Q: What does DFT (r2SCAN) give for AgCuMgZr (F-43m)?
A: The imaginary dielectric function ε<sub>2</sub> (interband only) at 0.5 eV is 49, the imaginary dielectric function ε<sub>2</sub> (interband only) at 0.75 eV is 40, the imaginary dielectric function ε<sub>2</sub> (interband only) at 1 eV is 31, the imaginary dielectric function ε<sub>2</sub> (interband only) at 1.25 eV is 25, the imaginary dielectric function ε<sub>2</sub> (interband only) at 1.5 eV is 18 and the imaginary dielectric function ε<sub>2</sub> (interband only) at 2 eV is 14.

Q: What does DFT (r2SCAN) give for AuCa<sub>3</sub>Sr (Pm-3m)?
A: The imaginary dielectric function ε<sub>2</sub> (interband only) at 3 eV is 3.4 and the imaginary dielectric function ε<sub>2</sub> (interband only) at 5 eV is 2.1.

Task: estimate the DFT (r2SCAN) result for Eu<sub>2</sub>PtSi<sub>3</sub> (P6/mmm).
Answer: imaginary dielectric function ε<sub>2</sub> (interband only) at 0.5 eV 47, imaginary dielectric function ε<sub>2</sub> (interband only) at 0.75 eV 32, imaginary dielectric function ε<sub>2</sub> (interband only) at 1 eV 20, imaginary dielectric function ε<sub>2</sub> (interband only) at 1.25 eV 14, imaginary dielectric function ε<sub>2</sub> (interband only) at 1.5 eV 13 and imaginary dielectric function ε<sub>2</sub> (interband only) at 2 eV 11

Q: What does DFT (r2SCAN) give for CoGaHfIr (F-43m)?
A: The imaginary dielectric function ε<sub>2</sub> (interband only) at 3 eV is 17 and the imaginary dielectric function ε<sub>2</sub> (interband only) at 5 eV is 15.

Q: What does DFT (r2SCAN) give for VCoRuZn (F-43m)?
A: The imaginary dielectric function ε<sub>2</sub> (interband only) at 3 eV is 25 and the imaginary dielectric function ε<sub>2</sub> (interband only) at 5 eV is 8.7.

Task: estimate the DFT (r2SCAN) result for YPdGe2 (Cmcm).
Answer: imaginary dielectric function ε<sub>2</sub> (interband only) at 3 eV 12 and imaginary dielectric function ε<sub>2</sub> (interband only) at 5 eV 8.7

Q: What does DFT (r2SCAN) give for Ni2Al (C2/m)?
A: The imaginary dielectric function ε<sub>2</sub> (interband only) at 3 eV is 8.4 and the imaginary dielectric function ε<sub>2</sub> (interband only) at 5 eV is 12.

Task: estimate the r2SCAN+rVV10 result for Bi<sub>3</sub>Mg (Imm2).
Answer: imaginary dielectric function ε<sub>2</sub> (interband only) at 0.5 eV 54, imaginary dielectric function ε<sub>2</sub> (interband only) at 0.75 eV 61, imaginary dielectric function ε<sub>2</sub> (interband only) at 1 eV 47, imaginary dielectric function ε<sub>2</sub> (interband only) at 1.25 eV 34, imaginary dielectric function ε<sub>2</sub> (interband only) at 1.5 eV 32 and imaginary dielectric function ε<sub>2</sub> (interband only) at 2 eV 28